DFT results

formula	case	theory	remark	d(O–Zn) [angstrom]	d(O–Ga) [angstrom]	surface–adsorbate O–C bond length [angstrom]
amorphous InGaZnO4 with 6.9 OH per nm²	surface O atom (bonded to Zn and Ga, and to C of the adsorbate; 0.4 Å below the adsorbate-free surface's top heavy atom) beside intact adsorbed hexafluoroacetylacetone (enol), coverage 0.86 per nm²	r2SCAN+rVV10	one small patch, and a learned potential made the glass; the surface is metastable, as it has a lower form; at best metastable, as a reacted form is lower; a bond of the surface opens	1.95	2.03	1.42